Computed values

At the DFT (PBEsol) level, Y3Zr3TaN8 (R-3m) shows a density of electronic states g(E) within roughly 0.4 eV on either side of the Fermi level of 0.156 states/eV per atom.